NbNiP [Pnma] by r²SCAN -> interband part of Im ε(ω) at a photon energy of 0.5 eV 78, interband part of Im ε(ω) at a photon energy of 0.75 eV 52, interband part of Im ε(ω) at a photon energy of 1 eV 38, interband part of Im ε(ω) at a photon energy of 1.25 eV 28, interband part of Im ε(ω) at a photon energy of 1.5 eV 23, interband part of Im ε(ω) at a photon energy of 2 eV 20
ScHf2Cu4Ge4 [Immm] by r²SCAN -> interband part of Im ε(ω) at a photon energy of 0.5 eV 45, interband part of Im ε(ω) at a photon energy of 0.75 eV 27, interband part of Im ε(ω) at a photon energy of 1 eV 19, interband part of Im ε(ω) at a photon energy of 1.25 eV 17, interband part of Im ε(ω) at a photon energy of 1.5 eV 20, interband part of Im ε(ω) at a photon energy of 2 eV 20
LuRuGe [Pnma] by r²SCAN -> interband part of Im ε(ω) at a photon energy of 0.5 eV 45, interband part of Im ε(ω) at a photon energy of 0.75 eV 27, interband part of Im ε(ω) at a photon energy of 1 eV 22, interband part of Im ε(ω) at a photon energy of 1.25 eV 25, interband part of Im ε(ω) at a photon energy of 1.5 eV 22, interband part of Im ε(ω) at a photon energy of 2 eV 16
Sc6SiSe2S3 [C2/m] by r²SCAN -> interband part of Im ε(ω) at a photon energy of 0.5 eV 60, interband part of Im ε(ω) at a photon energy of 0.75 eV 22, interband part of Im ε(ω) at a photon energy of 1 eV 7.9, interband part of Im ε(ω) at a photon energy of 1.25 eV 4.5, interband part of Im ε(ω) at a photon energy of 1.5 eV 3.5, interband part of Im ε(ω) at a photon energy of 2 eV 5.4
PdTe2 [Pnma] by r2SCAN+rVV10 -> interband part of Im ε(ω) at a photon energy of 0.5 eV 81, interband part of Im ε(ω) at a photon energy of 0.75 eV 56, interband part of Im ε(ω) at a photon energy of 1 eV 51, interband part of Im ε(ω) at a photon energy of 1.25 eV 43, interband part of Im ε(ω) at a photon energy of 1.5 eV 37, interband part of Im ε(ω) at a photon energy of 2 eV 24
CaInSn [P2_1/c] by r²SCAN -> interband part of Im ε(ω) at a photon energy of 3 eV 16, interband part of Im ε(ω) at a photon energy of 5 eV 4.3
MgPt3B [C2] by r²SCAN -> interband part of Im ε(ω) at a photon energy of 0.5 eV 78, interband part of Im ε(ω) at a photon energy of 0.75 eV 53, interband part of Im ε(ω) at a photon energy of 1 eV 36, interband part of Im ε(ω) at a photon energy of 1.25 eV 32, interband part of Im ε(ω) at a photon energy of 1.5 eV 25, interband part of Im ε(ω) at a photon energy of 2 eV 22
Pt6In2H [Fm-3m] by r²SCAN -> interband part of Im ε(ω) at a photon energy of 0.5 eV 23, interband part of Im ε(ω) at a photon energy of 0.75 eV 22, interband part of Im ε(ω) at a photon energy of 1 eV 17, interband part of Im ε(ω) at a photon energy of 1.25 eV 14, interband part of Im ε(ω) at a photon energy of 1.5 eV 48, interband part of Im ε(ω) at a photon energy of 2 eV 51
CaMgAu4 [P6/mmm] by r²SCAN -> interband part of Im ε(ω) at a photon energy of 3 eV 5.4, interband part of Im ε(ω) at a photon energy of 5 eV 5.2
ScNi2Si2 [I4/mmm] by r²SCAN -> interband part of Im ε(ω) at a photon energy of 3 eV 12, interband part of Im ε(ω) at a photon energy of 5 eV 7.8
Ba2Pd4CuGe3 [P-4m2] by r²SCAN -> interband part of Im ε(ω) at a photon energy of 3 eV 8.6, interband part of Im ε(ω) at a photon energy of 5 eV 5.9
CoNi6Al [P4/mmm] by r²SCAN -> interband part of Im ε(ω) at a photon energy of 0.5 eV 58, interband part of Im ε(ω) at a photon energy of 0.75 eV 87, interband part of Im ε(ω) at a photon energy of 1 eV 59, interband part of Im ε(ω) at a photon energy of 1.25 eV 47, interband part of Im ε(ω) at a photon energy of 1.5 eV 33, interband part of Im ε(ω) at a photon energy of 2 eV 23